{"compound": "amorphous oxide with a metal composition of In:Ga:Zn = 5:1:6", "system": "In atom (bonded to 5 O at 2.03 to 2.50 Å), undefected host, quenched structure no. 6", "method": "HSE06 on r²SCAN geometries", "remark": "such values missed their lab check, which had only other elements; a learned potential made the glass", "C_Q (e²qQ/h) of ¹¹⁵In [MHz]": 300}